compound	space group	method	θ$_{D}$ from elastic constants [K]
Cu$_{2}$SiTe$_{3}$	No. 44	DFT-r2SCAN	246.8